formula & space group & functional & remark & result \\
\hline
La$_{2}$Ni$_{2}$O$_{5}$ & #84 & r²SCAN+U & without LO-TO splitting & top zone-centre optical mode 603 cm^-1 \\
Ta$_{3}$Ni$_{2}$Si & #227 & DFT-r2SCAN & - & intraband plasma frequency Ω$_{p}$ 1.6 eV; root-mean-square Fermi velocity 0.14 ×10⁶ m/s; N(E$_{F}$) for both spins 0.66 per eV per atom; electron–phonon mass-enhancement parameter λ 0.57; transport e-ph coupling strength (λ$_{tr}$) 0.57; phonon energy at which the cumulative transport electron-phonon coupling reaches half its total 13 meV \\